Simulation summary

RuCl2(CO)3 adsorbed on Ru/Si-terminated CsCl-type RuSi(110) precovered with 14.4 Si per nm², 0.97 nm² cell | rev-vdW-DF2 (remark: this method missed its lab check on clean surfaces; the surface itself rearranges) | adsorption energy (negative if bound) -2.27 eV | change in adsorption energy from the clean surface (positive if weaker) 0.88 eV
adsorption system of HCOOH on hydroxylated In$_{2}$O$_{3}$(111) (bixbyite), 3.4 bridging OH nm^-2, molecular adsorption, coverage 0.56 nm⁻² | HSE06-D3//r2SCAN+rVV10 (remark: not checked against measurements; at best metastable, as a reacted form is lower in r2SCAN+rVV10) | adsorption energy (negative if bound) -1.20 eV
AlCpI2 adsorbed on Al/Cu-terminated θ-CuAl2(101) | RPBE//rev-vdW-DF2 (remark: the same calculation in rev-vdW-DF2 missed its lab check) | adsorption energy (negative if bound) -0.60 eV | formation energy (against Al(s), CH4(g), HI(g) and H2(g)) 4.02 eV
WOCl4 adsorbed on Si-terminated tetragonal WSi2(112) precovered with 7.2 H per nm², 1.24 nm² cell | RPBE//rev-vdW-DF2 (remark: the same calculation in rev-vdW-DF2 missed its lab check on clean surfaces; the layer rearranges into a higher form than its reference, and a lower one may exist) | adsorption energy (negative if bound) 0.14 eV